bismuth selenide (P2₁/m), (100) in-plane biaxial strain of -4.5%, no out-of-plane cell relaxation
functional: r2SCAN meta-GGA
remark: doubtful
static dielectric constant: 46
experiment: unstrained Bi2Se3 (R-3m): static permittivity = 96 (in the basal plane, 298 K, free-carrier (Drude) part separated, infrared reflectance oscillator fit)

Cd₂HgZnS₄ (P3m1)
functional: DFT (PBEsol)
remark: doubtful
static dielectric constant: 12

Cs₂RbKH₄ (Cmmm)
functional: DFT (PBEsol)
static dielectric constant: 14

Ag₄Zn₂Si₂Se₃S₅ (P1), +1.5% axial strain in the [100] direction
functional: DFT (PBEsol)
static dielectric constant: 10

AcSCl (F-43m), -1% (111) biaxial strain
functional: r2SCAN meta-GGA
static dielectric constant: 12

B4 magnesium selenide
functional: r2SCAN+D3(BJ)-ATM
static dielectric constant: 7

hexagonal delafossite YCuO₂, +0.8% axial strain in the [0001] direction
functional: r2SCAN meta-GGA
static dielectric constant: 10

YHfNbO₆ (P-31c), fixed LaHfNbO₆ cell
functional: DFT (PBEsol)
static dielectric constant: 70

AuAsO₂ (P2₁/m), -1.6% (001) biaxial strain
functional: r2SCAN meta-GGA
remark: doubtful: this method may have relaxed the cell to another structure than the given one
static dielectric constant: 11

MgZnO₂ (R3m), external pressure of 4 GPa
functional: DFT (PBEsol)
static dielectric constant: 7

Sc₂InAl₂N₅ (C2/m), +1% (001) biaxial strain
functional: r2SCAN meta-GGA
static dielectric constant: 102

Na₂CsNbO₄ (I-42m), -1% (001) biaxial strain
functional: r2SCAN meta-GGA
static dielectric constant: 6